First-principles data

## ordered In$_{1.5}$Ga$_{0.5}$O$_{3}$ (R3, rhombohedral)
GGA-PBE results
lattice parameter along the a axis: 5.455 Å
unit-cell parameter c: 14.45 Å
ρ$_{calc}$: 6.827 g/cm3
average nearest-neighbor distance ⟨d$_{NN}$⟩: 2.077 Å
shortest bond length from In to its first coordination sphere: 2.134 Å
maximum first-shell In–neighbour separation r$_{max}$: 2.311 Å

## GaCuRe$_{2}$ (P4/mmm, tetragonal), using the Re$_{2}$AgGa cell parameters
GGA-PBE results
theoretical bandgap: 0.00 eV

## Hg3S2Te (P3m1)
SevenNet-0 (machine-learned potential) results
atomic volume: 30.2 Å3/atom

## ordered ZnS$_{0.75}$Te$_{0.25}$ (Cm, monoclinic)
GGA-PBEsol results
electron effective mass: 0.15 m₀